DFT (PBEsol) predicts that the (100) surface of WTiSiGe3 (C2) (8.4 Å film) has a surface energy per unit area of 1.55 J/m^2.

DFT (r2SCAN) gives the (10-10) surface of NiCu5 (P-3m1) (4.3 Å film) a surface energy per unit area of 1.92 J/m^2.

rMS-RPBEl predicts that the (001) facet of monoclinic ordered LiTe0.5S1.5 (P21/c, #14) (thickness t = 3.8 Å) (remark: doubtful: it includes the strain energy of another functional's geometry) has a surface energy per unit area of 0.05 J/m^2.

vdW-DF3-opt2 gives the (100) facet of tetragonal La3 N3 Ni2 P2 (I4/mmm, #139) (thickness t = 3.8 Å) (remark: doubtful: it includes the strain energy of another functional's geometry) a surface energy per unit area of 1.36 J/m^2.

DFT (PBEsol) predicts that the (110) facet of tetragonal Al2 As1 Bi1 (I-42d, #122) (thickness t = 10.6 Å) has a surface energy per unit area of 0.60 J/m^2.

r2SCAN+rVV10 gives the (001) surface of TaO2 (P21/c) (10.1 Å film) a surface energy per unit area of 1.28 J/m^2.

HSEsol gives the (100) facet of monoclinic Al2 Ge1 La8 (C2/m, #12) (thickness t = 8.8 Å) (remark: doubtful: it includes the strain energy of another functional's geometry) a surface energy per unit area of 1.03 J/m^2.

PET-MAD-S 1.6+D3(BJ) (machine-learned potential) predicts that the (11-20) facet of trigonal Mg1 S3 Se1 Zn3 (P3m1, #156) (thickness t = 5.8 Å) has a surface energy per unit area of 0.68 J/m^2.

HSE12s predicts that the (100) facet of tetragonal Mg1 Ni2 Si2 (I4/mmm, #139) (thickness t = 7.6 Å) (remark: doubtful: it includes the strain energy of another functional's geometry) has a surface energy per unit area of 1.35 J/m^2.

WC predicts that the (001) surface of AuSnSb (P213) (6.6 Å film) (remark: doubtful: it includes the strain energy of another functional's geometry) has a surface energy per unit area of 0.70 J/m^2.

SevenNet-0 (machine-learned potential) predicts that the (110) facet of tetragonal Mg5 O6 Zn1 (P-4m2, #115) (thickness t = 11.9 Å) has a surface energy per unit area of 0.94 J/m^2.

DFT (LDA) predicts that the (110) facet of tetragonal Hf2 Ru1 Zn1 (P4/mmm, #123) (thickness t = 13.6 Å) (remark: doubtful: it includes the strain energy of another functional's geometry) has a surface energy per unit area of 2.07 J/m^2.

hybrid DFT (HSE06) predicts that the (100) surface of Hf2TiGa2 (P4/mbm) (6.9 Å film) (remark: doubtful: it includes the strain energy of another functional's geometry) has a surface energy per unit area of 2.27 J/m^2.

BEEF-vdW gives the (001) facet of tetragonal Au1 Li2 Sn2 (I41/amd, #141) (thickness t = 4.9 Å) (remark: doubtful: it includes the strain energy of another functional's geometry) a surface energy per unit area of 0.82 J/m^2.

DFT (r2SCAN) gives the (101) surface of Ti5Ga3 (I4/mcm) (6.6 Å film) a surface energy per unit area of 1.93 J/m^2.

PET-OMat-S (machine-learned potential) gives the (11-20) facet of rhombohedral Cs1 S2 Yb1 (R-3m, #166) (thickness t = 5.9 Å) a surface energy per unit area of 0.53 J/m^2.

DFT (r2SCAN) gives the (010) facet of monoclinic Ba2 Ge1 O2 Te2 (P21/m, #11) (thickness t = 6.4 Å) a surface energy per unit area of 0.18 J/m^2.

DFT (r2SCAN) gives the (110) facet of cubic Pt1 Sb1 Yb1 (F-43m, #216) (thickness t = 6.9 Å) (remark: doubtful) a surface energy per unit area of 1.04 J/m^2.

r2SCAN+SOC gives the (010) facet of monoclinic Al3 Cu1 Y2 (Cm, #8) (thickness t = 4.4 Å) a surface energy per unit area of 1.40 J/m^2.

r2SCAN+SOC gives the (010) facet of monoclinic Au2 Sn2 Sr1 (P21/m, #11) (thickness t = 6.9 Å) (remark: doubtful: it includes the strain energy of another functional's geometry) a surface energy per unit area of 0.74 J/m^2.

MACE-MPA-0 (machine-learned potential) predicts that the (001) surface of Fe2Pt2Pd5 (C2/m) (7.8 Å film) has a surface energy per unit area of 1.85 J/m^2.

WC predicts that the (110) facet of monoclinic Cd1 Pb2 Se1 Te2 (C2/m, #12) (thickness t = 8.3 Å) (remark: doubtful: it includes the strain energy of another functional's geometry) has a surface energy per unit area of 0.32 J/m^2.

PET-MAD-S 1.6 (machine-learned potential) gives the (100) surface of CaLa2Pt2 (P4/mbm) (11.9 Å film) a surface energy per unit area of 0.99 J/m^2.

Stillinger-Weber (force field) predicts that the (11-20) facet of trigonal Cd2 Hg1 S1 Se2 (P3m1, #156) (thickness t = 10.6 Å) has a surface energy per unit area of 0.73 J/m^2.

DFT (LDA) predicts that the (100) surface of monoclinic HfO2 (P21/c) (5.0 Å film) (remark: doubtful: it includes the strain energy of another functional's geometry) has a surface energy per unit area of 1.88 J/m^2.

SevenNet-0 (machine-learned potential) predicts that the (11-20) facet of rhombohedral Au1 In1 Pd1 (R-3m, #166) (thickness t = 4.4 Å) has a surface energy per unit area of 0.64 J/m^2.

PET-OMat-S (machine-learned potential) predicts that the (001) facet of monoclinic Au1 Cs1 Se2 Te1 (C2/c, #15) (thickness t = 7.3 Å) has a surface energy per unit area of 0.05 J/m^2.

hybrid DFT (HSE06) predicts that the (11-20) surface of Ni2Cu2Al3 (R3m) (4.0 Å film) (remark: doubtful: it includes the strain energy of another functional's geometry) has a surface energy per unit area of 1.45 J/m^2.

DFT (r2SCAN) predicts that the (10-10) facet of trigonal Co1 Ir1 (P-3m1, #164) (thickness t = 4.6 Å) (remark: doubtful: it includes the strain energy of another functional's geometry) has a surface energy per unit area of 2.36 J/m^2.

PET-MAD-S 1.6 (machine-learned potential) gives the (10-10) facet of trigonal Po3 Ra2 Sr1 (P-3m1, #164) (thickness t = 17.4 Å) a surface energy per unit area of 0.63 J/m^2.

DFT (LDA) gives the (100) surface of RbCl2 (I4/mmm) (9.0 Å film) (remark: doubtful: it includes the strain energy of another functional's geometry) a surface energy per unit area of 0.24 J/m^2.

MEAM (force field) predicts that the (110) surface of PdAl2 (Fm-3m) (18.7 Å film) has a surface energy per unit area of 0.86 J/m^2.